According to r2SCAN, Ti5Fe4Al [P4/mmm] has a zz component of the Al electric-field-gradient tensor in its principal axis system of -0.63 ×10²¹ V/m², an Al quadrupolar asymmetry parameter η_Q of 0.00, an unsigned quadrupole coupling constant (QCC) of Al of 2.24 MHz and a highest zero-field quadrupole resonance frequency of the Al nuclei of 0.673 MHz.
At the r2SCAN level, PaH2Te [Pmmn] shows a mean Bader effective charge Q_B of Pa of 1.98 e, a mean Bader effective charge Q_B of H of -0.56 e and a mean Bader effective charge Q_B of Te of -0.85 e.
According to r2SCAN, BaY5Ag6 [Cmmm] has a N(E_F) of 0.64 per eV per atom.
According to r2SCAN, Sr2PtCu3Sn4 [P-4m2] has a Bader volume averaged over Sr sites of 19.4 Å3, a Bader volume averaged over Pt sites of 26.5 Å3, a Bader volume averaged over Cu sites of 18.4 Å3 and a Bader volume averaged over Sn sites of 26.0 Å3.
According to r²SCAN+rVV10, Cs2SrCu2I6 [C2/m] has a heat of formation of -1.2 eV atom⁻¹.
At the r²SCAN+U level, Gd2W2O7 [I41/a] shows an elastic constant C11 of 307 GPa, an elastic constant C12 of 152 GPa, an elastic constant C13 of 142 GPa, an elastic constant C33 of 307 GPa, an elastic constant C44 of 80.8 GPa and an elastic constant C66 of 94.7 GPa.
At the HSE06 level, Li3U2HfS6 [C2/m] shows a theoretical bandgap energy of 0.0 eV.
According to r2SCAN, Sc3AlC4 [Immm] has a PDOS(E_F) of scandium 3d orbitals per eV per atom of Sc of 0.25, a PDOS(E_F) of aluminum 3p orbitals per eV per atom of Al of 0.030 and a PDOS(E_F) of carbon 2p orbitals per eV per atom of C of 0.21.